Computed values

compound & space group & method & result \\
\hline
Zn3Ni4Sb2O12 & C2/c & r2SCAN+U & hole mass (along b) 1.7 m_e; hole mass (along a) 1.9 m_e \\
Ni2Pd3Pt & C2/m & DFT (r2SCAN) & site moments (Pt) 0.40 μB \\